- OH-terminated amorphous InGaZnO4 (6.9 OH/nm²), reaction O-H* + Hf(NMe2)4 → O-Hf(NMe2)3* + HNMe2 (first ligand exchange), 1.16 nm² cell: r2SCAN+rVV10 (remark: not checked against measurements; a more strongly bound state lies off this path; one patch of a glass that a learned potential made) E_ads before reaction (negative = bound) -2.12 eV
- amorphous SiO2 surface with 4.1 OH nm⁻², etch step (*O)3SiF + H(g) → (*O)2SiF• + *OH (H• breaking the Si-O back bond, from the O side), at a site where one Si atom starts bonded to F at 1.58, O at 1.60, O at 1.61, O at 1.63 Å, 1.45 nm² cell: ωB97M-V//r2SCAN+rVV10 (remark: not checked against measurements; one patch of a glass that a learned potential made; one site of one small amorphous model; the reference surface relaxed to a lower form; the surface is metastable, as it has a lower form) E_ads before reaction (negative = bound) 0.05 eV, reaction energy ΔE_r from the isolated reactants to the product -0.11 eV
- NH2/NH-terminated β-Si3N4(0001) (6.0 NH2/nm², 6.0 NH/nm²), etch step (*N)2(*NH)SnF + H2O(g) → (*N)2SnF(OH)···*NH2 (H2O adding across the Sn-N back bond (to *NH); Sn in place of the reacting Si atom), 1.50 nm² cell: HSE06-D3(BJ)//r2SCAN+rVV10 (remark: not checked against measurements) adsorption energy E_ads before reaction (negative = exothermic) -0.41 eV, energy of the product state with respect to the non-interacting reactants -0.75 eV
- Si(100)-(2×1), with one H on each dimer atom, etch step H2O2(g) → H2O (near the surface, with no covalent bond to it) + O (on its neighbour Si and the site's own Si), with the surface's Si-Si (the named bond) parted (the first reaction of H2O2 near the Si-Si back bond of (*Si)2(*SiH)SiF), 1.18 nm² cell: r2SCAN+rVV10 (remark: not checked against measurements) E_ads before reaction (negative = bound) -0.41 eV, reaction energy ΔE_r from the isolated reactants to the product -5.35 eV